Computed values

an isolated slab with 6 metal-atom layers built from bulk P42/nmc Hf₀.₅Zr₀.₅O₂ in the (110) orientation (bare slab with cations ordered in alternating Hf and Zr planes, Miller indices for a 3.6 × 3.6 × 5.2 Å cell) was studied in r2SCAN+rVV10 (remark: not checked against measurements; it may have no barrier to the lower form; only metastable; the k-mesh can miss a band edge), where its electron affinity from the bulk CBM, averaged over both surfaces equals 3.35 eV.

a free-standing (111) film of 2 cation layers cut from non-polar orthorhombic (Pbcn) ZrO2 (indexed on a 5.0 × 5.6 × 5.2 Å cell, bare) was studied in r2SCAN+rVV10 (remark: not checked against measurements; the Pbcn crystal isn't quite a minimum; it may have no barrier to the lower form; only metastable; the k-mesh can miss a band edge), where its electron affinity from the bulk CBM, averaged over both surfaces equals 2.14 eV.